Calculated properties

AsH3 on the fully Si–H terminated 4H-SiC(0001) surface, coverage 1.02 per nm², intact; r²SCAN+rVV10 (remark: not checked against measurements); E_slab+ads − E_slab − E_ads,free -0.13 eV